Simulation summary

With GFN1-xTB (tight binding), we obtain for rhombohedral ordered SnSi₂.₅Ge₀.₅C₃ (space group R3m, No. 160) (at 7.5 GPa) a DOS within ~0.4 eV of EF of 0.077 states/eV per atom.
Calculations on tetragonal intermetallic Fe₇Co₅PtNi (space group P4mm, No. 99) (at 20 GPa) with r2SCAN meta-GGA yield a DOS within ~0.4 eV of EF of 0.648 states/eV per atom, a degree of spin polarisation around EF of -62.70 % and a largest atomic spin magnetic moment of 3.015 Bohr magnetons.
With BEEF-vdW, we obtain for rhombohedral intermetallic Ti₇In₄ (space group R3̄m, No. 166) (-0.5% uniaxial strain along [0001]) a DOS within ~0.4 eV of EF of 1.328 states/eV per atom and a degree of spin polarisation around EF of -4.96 %.
Calculations on orthorhombic strontium palladium bismuth antimonide (Sr₄Pd₈Bi₃Sb) (space group Fmm2, No. 42) (-3% biaxial strain in the (010) plane) with r²SCAN-L yield a DOS within ~0.4 eV of EF of 0.469 states/eV per atom.